DFT results

Hf4InNi4Sb2Tl [I-4, no. 82] was studied in r2SCAN, where its volumetric mass density equals 11.20 g/cm^3, its average nearest-neighbor distance equals 2.611 Å, its cell length a equals 6.070 Å, its lattice parameter c equals 12.17 Å and its average distance from the Ni site to its 8 nearest neighbors equals 2.632 Å. ordered Mg0.5Zn0.5ZrPt2 [R3m, no. 160] (R3m configuration, 25% heteroatomic pairs) was studied in r2SCAN, where its volumetric mass density equals 12.76 g/cm^3, its average nearest-neighbor distance equals 2.674 Å, its cell length a equals 4.571 Å and its lattice parameter c equals 45.40 Å. Within r2SCAN, niningerite (magnesium sulfide) is found to have a volumetric mass density of 2.658 g/cm^3, an average nearest-neighbor distance of 2.602 Å, a cell length a of 5.203 Å and a smallest separation between any magnesium atom and another atom of 2.602 Å. Experimentally, it has a density of 2.68 g/cm³ (pycnometry) and a = 5.2 Å (cubic, 298 K). intermetallic Nb8Tl [I4/mmm, no. 139] was studied in r2SCAN, where its volumetric mass density equals 9.413 g/cm^3, its average nearest-neighbor distance equals 2.836 Å, its cell length a equals 9.914 Å, its lattice parameter c equals 3.402 Å and its average distance from the Tl site to its 8 nearest neighbors equals 2.949 Å. Within r2SCAN, indium monoxide (InO) [P4_12_12, no. 92] is found to have a volumetric mass density of 4.940 g/cm^3, an average nearest-neighbor distance of 2.068 Å, a cell length a of 5.899 Å, a lattice parameter c of 10.11 Å and an average distance from the In site to its 3 nearest neighbors of 2.097 Å. Within HSE06+D3, C6H18Si2S [C2/c] is found to have a volumetric mass density of 1.088 g/cm^3, an average nearest-neighbor distance of 1.188 Å, a cell length a of 8.933 Å, a lattice constant b of 10.84 Å, a lattice parameter c of 11.48 Å and a conventional unit-cell parameter β of 101.6 °. Within r2SCAN, intermetallic Sc2TaMn [Imm2, no. 44] is found to have a volumetric mass density of 7.321 g/cm^3, an average nearest-neighbor distance of 2.597 Å, a cell length a of 3.231 Å, a lattice constant b of 4.822 Å, a lattice parameter c of 9.487 Å and an average distance from the Mn site to its 8 nearest neighbors of 2.727 Å. B3N2P2Sb [P3m1, no. 156] was studied in r2SCAN, where its volumetric mass density equals 4.407 g/cm^3, its average nearest-neighbor distance equals 1.807 Å, its cell length a equals 2.808 Å, its lattice parameter c equals 13.47 Å and its first-shell ⟨d⟩ at the B site equals 1.668 Å. Within r2SCAN+D3(BJ), tin ditelluride (SnTe2) [P6_3mc, no. 186] is found to have a volumetric mass density of 6.526 g/cm^3, an average nearest-neighbor distance of 2.964 Å, a cell length a of 4.154 Å, a lattice parameter c of 12.74 Å and an average distance from the Sn site to its 6 nearest neighbors of 2.966 Å. Within r2SCAN, tantalum tungsten carbide (TaW2C2) [R-3m, no. 166] is found to have a volumetric mass density of 15.90 g/cm^3, an average nearest-neighbor distance of 2.145 Å, a cell length a of 3.056 Å, a lattice parameter c of 22.18 Å and an average distance from the W site to its 3 nearest neighbors of 2.127 Å. C26H12Cl4GaSe14 [P2_1/m, no. 11] was studied in r2SCAN+D3(BJ), where its volumetric mass density equals 2.875 g/cm^3, its average nearest-neighbor distance equals 1.446 Å, its cell length a equals 7.250 Å, its lattice constant b equals 34.86 Å, its lattice parameter c equals 7.901 Å and its conventional unit-cell parameter β equals 108.3 °. NiPdHg2 [P4/mmm] was studied in r2SCAN, where its volumetric mass density equals 14.19 g/cm^3, its average nearest-neighbor distance equals 2.811 Å, its cell length a equals 4.233 Å, its lattice parameter c equals 3.699 Å and its average distance from the Ni site to its 12 nearest neighbors equals 2.872 Å.